Simulation summary

r2SCAN with HSE06 band edges + a polaron self-interaction correction predicts that a substitutional Mg impurity at the Ti site (Mg(Ti)) in rhombohedral BaTiO3 (#160) (remark: a charge may not be stable; such peaks were too low in GaN) has an emission peak energy for radiative electron capture in charge state -1 of 2.32 eV.